Relaxed structures from a DFT study of Al substituting for Si at the coincidence interface of tetragonal MoSi2(110) with O-terminated α-quartz SiO2(0001)

They can include metastable forms and reference structures, such as a clean host or a free molecule. Learned potentials proposed many of the starting structures, and made any amorphous part.

A slab (Mo47O84Si129, net moment 1.7 μB), relaxed in r2SCAN with the first 48 atoms held:
260
Lattice="13.5521 0 0 6.7438 11.755 0 0 0 35.76" pbc="T T F"
Si 11.735 5.017 15.068
Si 16.52 6.663 15.313
Si 7.005 3.799 15.428
Si 12.997 10.16 15.391
Si 10.858 0.272 15.528
Si 2.146 1.629 15.549
O 11.549 3.495 15.582
Si 7.978 8.313 15.636
O 16.354 5.294 16.173
O 13.618 8.91 16.209
O 2.365 0.235 16.319
O 11.591 6.006 16.345
O 16.378 7.924 16.29
O 7.434 2.557 16.372
O 6.739 5.064 16.422
O 17.234 10.795 16.534
O 12.468 11.173 16.567
O 11.331 1.356 16.683
O 1.94 2.75 16.739
O 8.478 7.139 16.692
O 7.2 9.367 16.652
Si 11.523 3.014 17.177
Si 16.282 5.297 17.862
Si 13.972 9.064 17.891
Si 16.12 10.508 17.946
Si 11.7 5.409 17.984
Si 7.162 2.565 18.054
Si 7.144 5.148 18.103
Si 9.457 6.569 18.131
Si 7.121 10.484 18.069
Si 11.685 10.558 18.084
Mo 9.457 11.721 18.245
Si 2.705 2.8 18.276
Mo 13.926 4.008 18.313
Mo 7.139 7.89 18.349
Mo 16.287 7.909 18.286
Mo 18.447 11.67 18.331
Mo 7.171 0.005 18.384
Mo 4.936 3.928 18.43
Mo 9.439 3.941 18.351
Si 13.987 6.564 18.393
Mo 11.673 7.933 18.424
Si 9.317 1.348 18.528
Si 4.974 1.372 18.454
Si 4.962 6.47 18.463
Si 9.544 9.224 18.472
Si 18.451 9.164 18.571
Si 13.327 1.708 18.715
O 4.015 2.943 6.502
O 4.982 1.688 6.688
O 5.431 7.743 6.85
O 13.771 0.628 6.862
O 8.918 5.309 6.884
O 11.009 8.506 6.968
O 15.12 11.38 7.109
O 15.072 5.351 7.189
O 7.617 11.17 7.708
Si 4.429 2.48 7.995
O 8.363 6.204 8.109
O 17.591 9.546 8.067
O 11.445 7.615 8.239
O 15.63 4.367 8.335
Si 5.09 8.266 8.332
Si 9.083 4.777 8.401
O 16.232 9.177 8.428
Si 13.539 0.549 8.459
Si 10.574 8.976 8.454
Si 15.374 10.638 8.484
Si 14.599 5.572 8.723
O 5.462 3.344 8.871
O 3.412 1.701 8.963
O 8.157 3.586 8.964
O 9.069 8.894 8.958
O 12.113 0.216 9.079
O 10.512 4.704 9.111
O 6.391 8.839 9.112
O 13.118 5.209 9.179
O 11.339 10.196 9.186
O 4.342 7.208 9.309
O 14.036 10.129 9.258
O 14.303 1.577 9.435
O 16.221 11.609 9.486
O 15.193 6.769 9.618
Si 6.764 3.544 9.796
Si 7.779 8.752 9.908
Si 11.766 5.089 10.045
Si 2.236 1.77 10.058
Si 12.685 10.218 10.105
Si 10.92 0.046 10.152
Si 16.655 7.012 10.31
O 6.628 4.953 10.576
O 7.829 7.356 10.725
O 6.846 2.318 10.84
O 2.295 3.207 10.778
O 11.474 6.477 10.829
O 10.848 1.414 11.005
O 7.867 9.992 10.954
O 12.665 11.574 10.995
O 2.449 0.574 11.135
O 11.97 3.872 11.101
O 3.408 5.644 11.134
O 12.582 8.929 11.08
O 17.998 10.536 11.126
O 16.549 8.27 11.333
Si 7.286 6.071 11.529
Si 6.497 1.085 11.808
Si 2.719 4.361 11.815
Si 12.04 7.617 11.829
Si 11.322 2.637 11.919
Si 8.499 11.104 11.93
Si 17.296 9.469 12.122
O 8.594 5.431 12.247
O 14.88 4.823 12.502
O 7.882 0.683 12.563
O 6.132 6.502 12.575
O 13.291 7.01 12.644
O 10.001 3.187 12.688
O 3.799 3.753 12.842
O 10.804 8.072 12.793
O 7.251 11.661 12.803
O 5.362 1.559 12.874
O 12.452 2.075 12.943
O 9.651 10.472 12.884
O 16.195 10.28 13.003
O 18.442 8.819 13.08
Si 9.337 4.508 13.335
Si 14.186 5.937 13.438
Si 15.329 11.479 13.645
Si 13.248 0.926 13.744
Si 4.568 2.669 13.742
Si 5.538 7.473 13.715
Si 10.365 9.306 13.742
O 10.549 5.353 14.017
O 15.356 6.735 14.197
O 8.23 4.089 14.432
O 13.206 5.149 14.447
O 11.713 9.811 14.478
O 14.146 10.862 14.539
O 12.171 0.049 14.615
O 9.581 0.607 14.607
O 4.424 6.691 14.581
O 6.829 7.839 14.638
O 14.325 1.654 14.71
O 3.458 1.943 14.671
O 5.637 3.469 14.653
O 9.278 8.839 14.868
Mo 1.569 1.972 20.505
Si 8.34 3.293 20.513
Si 12.815 3.397 20.529
Si 6.067 4.57 20.543
Si 10.573 4.595 20.457
Si 15.08 4.618 20.507
Si 10.585 7.221 20.544
Si 15.124 7.236 20.529
Si 8.28 8.502 20.545
Si 12.83 8.547 20.521
Si 8.318 11.128 20.502
Si 12.838 11.111 20.513
Si 17.318 11.124 20.503
Si 8.299 0.642 20.614
Si 3.799 0.657 20.552
Mo 6.056 1.978 20.624
Mo 10.601 1.962 20.593
Si 3.817 3.319 20.579
Mo 3.804 5.923 20.628
Mo 8.318 5.92 20.554
Mo 12.841 5.935 20.571
Si 6.076 7.205 20.589
Si 17.304 8.509 20.636
Mo 6.065 9.815 20.626
Mo 10.555 9.838 20.634
Mo 15.096 9.818 20.623
Si 12.839 0.565 20.678
Mo 2.674 0.045 22.828
Mo 11.729 0.018 22.846
Si 4.953 1.338 22.807
Si 9.479 1.341 22.802
Si 13.989 1.35 22.827
Si 2.667 2.642 22.812
Si 7.19 2.636 22.826
Si 11.708 2.645 22.823
Mo 4.935 3.947 22.848
Mo 9.455 3.949 22.804
Mo 13.97 3.939 22.796
Si 7.201 5.258 22.808
Si 11.71 5.262 22.803
Si 16.227 5.256 22.845
Si 4.919 6.547 22.833
Si 9.428 6.547 22.787
Si 13.955 6.562 22.79
Mo 11.7 7.868 22.821
Si 9.442 9.175 22.807
Si 13.97 9.182 22.802
Si 7.179 10.464 22.842
Si 11.705 10.483 22.835
Si 16.198 10.467 22.813
Mo 7.207 0.029 22.857
Mo 7.178 7.865 22.856
Mo 16.223 7.861 22.878
Si 18.483 9.171 22.853
Mo 10.587 1.981 25.046
Si 8.327 3.31 25.029
Mo 10.566 9.833 25.047
Si 3.789 0.67 25.064
Si 8.32 0.683 25.109
Si 12.845 0.707 25.122
Mo 1.551 2 25.065
Mo 6.056 1.985 25.099
Si 3.82 3.289 25.127
Si 12.831 3.293 25.14
Si 6.051 4.584 25.116
Si 10.59 4.598 25.084
Si 15.094 4.599 25.08
Mo 3.798 5.886 25.111
Mo 8.322 5.903 25.078
Mo 12.854 5.912 25.051
Si 6.056 7.197 25.145
Si 10.579 7.225 25.059
Si 15.096 7.221 25.116
Si 8.31 8.505 25.092
Si 12.817 8.516 25.061
Si 17.327 8.506 25.131
Mo 6.033 9.823 25.123
Mo 15.076 9.828 25.113
Si 8.3 11.128 25.087
Si 17.35 11.133 25.09
Si 12.834 11.152 25.144
Mo 2.659 0.003 27.215
Mo 9.454 3.974 27.233
Mo 11.693 7.879 27.198
Si 4.883 1.249 27.318
Si 9.514 1.401 27.312
Si 2.633 2.595 27.348
Si 7.275 2.671 27.277
Mo 13.948 3.943 27.31
Si 9.472 6.648 27.342
Si 13.924 6.551 27.339
Mo 7.164 7.875 27.29
Mo 16.201 7.937 27.341
Si 9.457 9.195 27.313
Si 13.878 9.23 27.324
Si 11.607 10.435 27.346
Si 16.245 10.597 27.311
Mo 7.239 0.074 27.354
Mo 11.757 0.051 27.35
Si 14.072 1.325 27.385
Mo 4.964 3.892 27.356
Si 7.169 5.237 27.379
Si 16.264 5.254 27.381
Si 11.76 5.379 27.352
Si 4.868 6.482 27.511
Mo 18.508 9.125 27.476
Si 7.18 10.446 27.465
Mo 11.72 2.732 27.683
Si 5.985 2.156 29.15
Si 15.342 9.504 29.212
Si 8.534 5.661 29.29
Si 10.723 4.396 29.394
Si 12.524 1.157 29.492
Si 12.939 3.491 29.825

A slab (AlMo47O84Si128, net moment 1.7 μB), relaxed in r2SCAN with the first 48 atoms held:
260
Lattice="13.5521 0 0 6.7438 11.755 0 0 0 35.76" pbc="T T F"
Si 11.735 5.017 15.068
Si 16.52 6.663 15.313
Si 7.005 3.799 15.428
Si 12.997 10.16 15.391
Si 10.858 0.272 15.528
Si 2.146 1.629 15.549
O 11.549 3.495 15.582
Si 7.978 8.313 15.636
O 16.354 5.294 16.173
O 13.618 8.91 16.209
O 2.365 0.235 16.319
O 11.591 6.006 16.345
O 16.378 7.924 16.29
O 7.434 2.557 16.372
O 6.739 5.064 16.422
O 17.234 10.795 16.534
O 12.468 11.173 16.567
O 11.331 1.356 16.683
O 1.94 2.75 16.739
O 8.478 7.139 16.692
O 7.2 9.367 16.652
Si 11.523 3.014 17.177
Si 16.282 5.297 17.862
Si 13.972 9.064 17.891
Si 16.12 10.508 17.946
Si 11.7 5.409 17.984
Si 7.162 2.565 18.054
Si 7.144 5.148 18.103
Si 9.457 6.569 18.131
Si 7.121 10.484 18.069
Si 11.685 10.558 18.084
Mo 9.457 11.721 18.245
Si 2.705 2.8 18.276
Mo 13.926 4.008 18.313
Mo 7.139 7.89 18.349
Mo 16.287 7.909 18.286
Mo 18.447 11.67 18.331
Mo 7.171 0.005 18.384
Mo 4.936 3.928 18.43
Mo 9.439 3.941 18.351
Si 13.987 6.564 18.393
Mo 11.673 7.933 18.424
Si 9.317 1.348 18.528
Si 4.974 1.372 18.454
Si 4.962 6.47 18.463
Si 9.544 9.224 18.472
Si 18.451 9.164 18.571
Si 13.327 1.708 18.715
O 4.015 2.943 6.503
O 4.981 1.687 6.687
O 5.429 7.739 6.849
O 13.779 0.625 6.862
O 8.921 5.314 6.886
O 11.012 8.505 6.966
O 15.115 11.376 7.111
O 15.076 5.35 7.189
O 7.629 11.171 7.711
Si 4.434 2.481 7.995
O 8.367 6.207 8.111
O 17.597 9.546 8.066
O 11.452 7.616 8.237
O 15.635 4.368 8.336
Si 5.095 8.265 8.332
Si 9.088 4.78 8.402
O 16.238 9.178 8.43
Si 13.548 0.548 8.46
Si 10.581 8.978 8.452
Si 15.378 10.638 8.486
Si 14.604 5.574 8.723
O 5.471 3.344 8.866
O 3.421 1.703 8.968
O 8.164 3.589 8.966
O 9.079 8.894 8.962
O 12.123 0.214 9.081
O 10.518 4.708 9.11
O 6.399 8.838 9.105
O 13.124 5.21 9.182
O 11.348 10.199 9.18
O 4.349 7.211 9.313
O 14.046 10.127 9.268
O 14.31 1.58 9.434
O 16.229 11.613 9.482
O 15.199 6.771 9.616
Si 6.769 3.549 9.795
Si 7.784 8.755 9.907
Si 11.77 5.092 10.046
Si 2.242 1.773 10.06
Si 12.689 10.222 10.106
Si 10.926 0.047 10.151
Si 16.66 7.015 10.311
O 6.63 4.96 10.571
O 7.831 7.363 10.73
O 6.85 2.327 10.843
O 2.299 3.21 10.78
O 11.479 6.482 10.829
O 7.868 10 10.948
O 10.854 1.417 11.001
O 12.667 11.583 10.989
O 2.452 0.578 11.138
O 11.971 3.877 11.104
O 3.411 5.647 11.136
O 12.578 8.938 11.085
O 18 10.538 11.127
O 16.55 8.273 11.334
Si 7.287 6.075 11.529
Si 6.497 1.091 11.807
Si 2.719 4.365 11.816
Si 12.039 7.622 11.831
Si 11.323 2.639 11.919
Si 8.499 11.107 11.929
Si 17.296 9.472 12.123
O 8.593 5.432 12.247
O 14.876 4.829 12.495
O 7.879 0.686 12.565
O 6.131 6.503 12.574
O 13.29 7.018 12.648
O 10.001 3.187 12.686
O 10.801 8.073 12.794
O 7.249 11.664 12.801
O 5.358 1.565 12.87
O 12.451 2.077 12.944
O 3.793 3.759 12.85
O 9.648 10.472 12.885
O 16.195 10.283 13.002
O 18.442 8.82 13.082
Si 9.336 4.509 13.334
Si 14.185 5.94 13.437
Si 15.328 11.481 13.645
Si 13.247 0.927 13.744
Si 4.566 2.671 13.743
Si 5.538 7.473 13.715
Si 10.364 9.307 13.743
O 10.549 5.352 14.017
O 15.357 6.734 14.197
O 8.23 4.089 14.431
O 13.206 5.15 14.446
O 11.713 9.812 14.477
O 14.146 10.862 14.539
O 12.171 0.049 14.614
O 9.581 0.608 14.608
O 4.424 6.691 14.581
O 6.829 7.838 14.638
O 14.325 1.654 14.709
O 3.459 1.942 14.672
O 5.637 3.469 14.653
O 9.279 8.84 14.87
Mo 1.567 1.97 20.505
Si 8.337 3.29 20.506
Si 12.815 3.394 20.532
Si 6.065 4.568 20.539
Si 10.573 4.592 20.455
Si 15.076 4.617 20.506
Mo 8.319 5.919 20.549
Si 10.588 7.225 20.547
Si 15.121 7.238 20.524
Si 8.281 8.504 20.548
Si 12.828 8.549 20.523
Si 8.317 11.126 20.505
Si 12.835 11.11 20.518
Si 17.315 11.126 20.5
Si 8.297 0.64 20.62
Si 3.796 0.652 20.559
Mo 6.053 1.975 20.625
Mo 10.6 1.962 20.601
Si 3.812 3.317 20.573
Mo 3.802 5.922 20.62
Mo 12.838 5.934 20.568
Si 6.077 7.208 20.586
Si 17.302 8.514 20.627
Mo 6.065 9.82 20.629
Mo 10.552 9.837 20.641
Mo 15.092 9.82 20.626
Si 12.838 0.567 20.681
Mo 2.671 0.043 22.844
Si 4.947 1.331 22.809
Si 9.479 1.34 22.805
Si 13.992 1.354 22.826
Si 2.664 2.639 22.804
Si 7.187 2.63 22.825
Si 11.711 2.644 22.843
Mo 4.928 3.941 22.835
Mo 9.454 3.942 22.802
Mo 13.971 3.939 22.803
Si 7.199 5.255 22.784
Si 11.717 5.263 22.785
Si 16.223 5.255 22.835
Si 4.916 6.55 22.818
Si 9.428 6.55 22.771
Si 13.95 6.565 22.774
Mo 11.703 7.869 22.835
Si 9.443 9.176 22.823
Si 13.962 9.185 22.812
Si 18.489 9.176 22.836
Si 16.197 10.469 22.834
Mo 7.202 0.032 22.868
Mo 11.724 0.031 22.854
Mo 7.181 7.861 22.856
Mo 16.221 7.863 22.852
Si 7.18 10.46 22.871
Si 11.702 10.477 22.86
Si 8.334 3.303 25.038
Si 10.555 4.597 25.013
Si 10.601 7.227 25.047
Si 15.1 7.255 25.03
Si 3.783 0.644 25.072
Si 8.327 0.694 25.13
Si 12.841 0.681 25.084
Mo 1.553 1.999 25.081
Mo 6.05 1.983 25.09
Mo 10.601 2.024 25.115
Si 3.805 3.287 25.136
Si 6.033 4.57 25.06
Si 15.083 4.603 25.095
Mo 3.796 5.881 25.078
Mo 8.315 5.89 25.053
Mo 12.851 5.907 25.056
Si 6.06 7.207 25.137
Si 8.308 8.483 25.125
Si 17.392 8.536 25.091
Mo 6.053 9.811 25.107
Mo 10.562 9.812 25.093
Mo 15.1 9.848 25.09
Si 8.292 11.111 25.127
Si 17.357 11.133 25.102
Si 12.82 3.302 25.193
Si 12.835 8.525 25.151
Si 12.848 11.129 25.185
Si 13.904 1.539 27.226
Si 7.24 2.675 27.219
Si 7.113 5.17 27.23
Si 11.65 5.201 27.153
Si 9.498 6.589 27.225
Si 14.03 6.692 27.242
Mo 16.336 7.947 27.205
Mo 11.745 0.093 27.266
Si 4.863 1.185 27.287
Mo 9.454 3.997 27.261
Mo 7.206 7.702 27.349
Mo 11.713 7.773 27.307
Si 16.22 10.639 27.302
Mo 9.334 11.702 27.299
Mo 7.195 0.168 27.369
Si 9.527 1.415 27.426
Si 2.674 2.446 27.371
Mo 4.921 3.851 27.369
Mo 13.95 4.085 27.368
Si 16.264 5.452 27.355
Si 4.933 6.561 27.373
Si 9.501 9.13 27.368
Si 7.14 10.19 27.376
Si 11.644 10.389 27.405
Al 14.021 9.254 27.665
Mo 11.713 2.682 27.848
Mo 18.317 9.178 28.013
Si 0.372 0.082 29.038
Si 6.046 2.05 29.117
Si 2.653 3.954 29.09
Si 8.363 5.804 29.096
Si 12.742 5.883 29.097
Si 16.086 9.363 29.349

A slab (AlMo47O84Si128, net moment 1.7 μB), relaxed in r2SCAN with the first 48 atoms held:
260
Lattice="13.5521 0 0 6.7438 11.755 0 0 0 35.76" pbc="T T F"
Si 11.735 5.017 15.068
Si 16.52 6.663 15.313
Si 7.005 3.799 15.428
Si 12.997 10.16 15.391
Si 10.858 0.272 15.528
Si 2.146 1.629 15.549
O 11.549 3.495 15.582
Si 7.978 8.313 15.636
O 16.354 5.294 16.173
O 13.618 8.91 16.209
O 2.365 0.235 16.319
O 11.591 6.006 16.345
O 16.378 7.924 16.29
O 7.434 2.557 16.372
O 6.739 5.064 16.422
O 17.234 10.795 16.534
O 12.468 11.173 16.567
O 11.331 1.356 16.683
O 1.94 2.75 16.739
O 8.478 7.139 16.692
O 7.2 9.367 16.652
Si 11.523 3.014 17.177
Si 16.282 5.297 17.862
Si 13.972 9.064 17.891
Si 16.12 10.508 17.946
Si 11.7 5.409 17.984
Si 7.162 2.565 18.054
Si 7.144 5.148 18.103
Si 9.457 6.569 18.131
Si 7.121 10.484 18.069
Si 11.685 10.558 18.084
Mo 9.457 11.721 18.245
Si 2.705 2.8 18.276
Mo 13.926 4.008 18.313
Mo 7.139 7.89 18.349
Mo 16.287 7.909 18.286
Mo 18.447 11.67 18.331
Mo 7.171 0.005 18.384
Mo 4.936 3.928 18.43
Mo 9.439 3.941 18.351
Si 13.987 6.564 18.393
Mo 11.673 7.933 18.424
Si 9.317 1.348 18.528
Si 4.974 1.372 18.454
Si 4.962 6.47 18.463
Si 9.544 9.224 18.472
Si 18.451 9.164 18.571
Si 13.327 1.708 18.715
O 4.015 2.943 6.504
O 4.982 1.688 6.688
O 5.431 7.739 6.849
O 13.777 0.624 6.862
O 8.92 5.312 6.886
O 11.011 8.505 6.965
O 15.115 11.376 7.11
O 15.074 5.35 7.188
O 7.626 11.169 7.71
Si 4.432 2.48 7.996
O 8.366 6.205 8.111
O 17.595 9.545 8.065
O 11.45 7.615 8.237
O 15.633 4.367 8.336
Si 5.094 8.264 8.331
Si 9.086 4.778 8.403
O 16.236 9.176 8.428
Si 13.546 0.547 8.46
Si 10.579 8.976 8.452
Si 15.377 10.636 8.485
Si 14.602 5.572 8.723
O 5.467 3.343 8.869
O 3.417 1.702 8.966
O 8.161 3.587 8.965
O 9.076 8.892 8.961
O 12.12 0.212 9.08
O 10.515 4.705 9.111
O 6.396 8.837 9.107
O 13.121 5.209 9.18
O 11.346 10.197 9.181
O 4.346 7.209 9.311
O 14.043 10.126 9.266
O 14.308 1.578 9.435
O 16.227 11.611 9.482
O 15.197 6.77 9.617
Si 6.767 3.547 9.796
Si 7.783 8.754 9.907
Si 11.769 5.091 10.046
Si 2.239 1.772 10.059
Si 12.687 10.221 10.106
Si 10.924 0.047 10.151
Si 16.658 7.014 10.31
O 6.63 4.958 10.571
O 7.831 7.362 10.731
O 6.849 2.325 10.844
O 2.298 3.209 10.778
O 11.477 6.481 10.828
O 7.868 9.998 10.948
O 10.853 1.417 11
O 12.666 11.581 10.989
O 2.451 0.577 11.139
O 11.971 3.876 11.104
O 3.409 5.646 11.135
O 12.578 8.936 11.085
O 17.999 10.538 11.127
O 16.55 8.272 11.332
Si 7.287 6.073 11.529
Si 6.497 1.089 11.807
Si 2.719 4.364 11.815
Si 12.039 7.62 11.831
Si 11.323 2.638 11.919
Si 8.499 11.105 11.929
Si 17.296 9.47 12.122
O 8.594 5.43 12.246
O 14.878 4.826 12.498
O 7.881 0.683 12.563
O 6.133 6.501 12.575
O 13.292 7.014 12.645
O 10.002 3.186 12.688
O 3.796 3.756 12.846
O 10.803 8.07 12.796
O 7.251 11.661 12.803
O 5.361 1.562 12.872
O 12.452 2.074 12.942
O 9.65 10.47 12.883
O 16.196 10.28 13.004
O 18.443 8.819 13.08
Si 9.337 4.508 13.334
Si 14.186 5.939 13.437
Si 15.329 11.479 13.645
Si 13.248 0.925 13.744
Si 4.567 2.67 13.743
Si 5.538 7.472 13.714
Si 10.365 9.306 13.743
O 10.548 5.352 14.017
O 15.357 6.734 14.197
O 8.23 4.088 14.431
O 13.206 5.15 14.446
O 11.713 9.812 14.478
O 14.146 10.862 14.54
O 12.171 0.049 14.615
O 9.581 0.607 14.608
O 4.424 6.691 14.581
O 6.829 7.838 14.638
O 14.325 1.654 14.709
O 3.458 1.943 14.671
O 5.637 3.469 14.653
O 9.279 8.84 14.869
Mo 1.565 1.972 20.507
Si 8.339 3.292 20.511
Si 12.813 3.396 20.529
Si 6.068 4.569 20.54
Si 10.572 4.592 20.457
Si 15.077 4.619 20.5
Si 10.585 7.222 20.544
Si 15.122 7.237 20.527
Si 8.28 8.502 20.545
Si 12.828 8.548 20.524
Si 8.317 11.128 20.503
Si 12.836 11.111 20.515
Si 17.316 11.125 20.5
Si 8.297 0.642 20.617
Si 3.796 0.654 20.554
Mo 6.056 1.975 20.627
Mo 10.599 1.961 20.601
Si 3.816 3.318 20.574
Mo 3.802 5.924 20.622
Mo 8.32 5.918 20.556
Mo 12.838 5.936 20.573
Si 6.077 7.207 20.586
Si 17.303 8.513 20.631
Mo 6.063 9.819 20.628
Mo 10.554 9.836 20.637
Mo 15.093 9.819 20.629
Si 12.834 0.567 20.68
Mo 2.673 0.042 22.835
Si 4.947 1.336 22.81
Si 9.478 1.341 22.798
Si 13.989 1.348 22.825
Si 2.666 2.641 22.798
Si 7.191 2.636 22.832
Si 11.705 2.641 22.838
Mo 4.933 3.943 22.835
Mo 9.459 3.938 22.816
Mo 13.966 3.942 22.799
Si 7.204 5.257 22.801
Si 11.71 5.263 22.794
Si 16.226 5.256 22.831
Si 4.919 6.549 22.821
Si 9.428 6.549 22.786
Si 13.95 6.566 22.784
Mo 11.698 7.868 22.835
Si 9.442 9.175 22.812
Si 13.967 9.185 22.813
Si 18.486 9.173 22.846
Si 7.177 10.463 22.849
Si 11.698 10.481 22.843
Si 16.201 10.471 22.82
Mo 7.207 0.032 22.871
Mo 11.721 0.026 22.86
Mo 7.18 7.867 22.852
Mo 16.222 7.868 22.869
Si 3.779 0.669 25.079
Si 8.321 0.694 25.138
Si 12.839 0.689 25.107
Mo 1.553 1.991 25.053
Mo 6.047 1.989 25.101
Mo 10.606 1.996 25.132
Si 3.813 3.287 25.109
Si 8.33 3.308 25.059
Si 12.833 3.301 25.131
Si 6.047 4.585 25.092
Si 10.565 4.61 25.056
Si 15.092 4.6 25.069
Mo 3.799 5.888 25.073
Mo 8.32 5.901 25.064
Mo 12.848 5.916 25.065
Si 6.052 7.196 25.127
Si 10.584 7.223 25.078
Si 15.118 7.245 25.074
Si 8.314 8.488 25.093
Si 12.808 8.517 25.084
Si 17.352 8.515 25.137
Mo 6.029 9.816 25.123
Mo 10.557 9.831 25.075
Mo 15.075 9.845 25.11
Si 8.299 11.13 25.105
Si 17.346 11.129 25.116
Si 12.82 11.155 25.142
Mo 9.468 3.966 27.233
Mo 2.585 0.008 27.29
Mo 11.778 0.053 27.347
Si 4.853 1.239 27.314
Si 13.998 1.53 27.291
Si 2.631 2.649 27.343
Si 7.259 2.662 27.288
Mo 4.952 3.895 27.334
Mo 13.943 4.01 27.265
Si 7.137 5.214 27.325
Si 11.651 5.291 27.298
Si 16.292 5.263 27.346
Si 14.076 6.507 27.255
Si 9.485 6.591 27.343
Mo 7.172 7.786 27.273
Mo 11.744 7.85 27.285
Mo 16.224 7.913 27.297
Si 13.846 9.29 27.288
Si 7.256 10.233 27.349
Mo 7.203 0.073 27.357
Si 4.886 6.521 27.436
Si 9.505 9.129 27.351
Si 11.582 10.449 27.384
Si 16.233 10.556 27.386
Si 9.496 1.361 27.491
Mo 11.663 2.664 27.6
Mo 18.454 9.182 27.561
Si 0.31 0.029 29.084
Si 5.916 2.206 29.149
Si 12.985 5.619 29.249
Si 8.314 5.866 29.218
Al 14.004 7.858 29.316
Si 14.848 10.147 29.339
